Calculated properties

r²SCAN predicts that a (11-21) slab of hexagonal YMgAl intermetallic (P-62m) (outermost layer 2 Al, subsurface 2 Y) has a work function Φ of 3.9 eV.
r²SCAN with HSE06 band edges gives Ta on Ti's site in Ba4TiN4 (P-1) (in equilibrium with the phases into which the crystal would decompose) a formation energy for E_F in the middle of the band gap of -0.54 eV.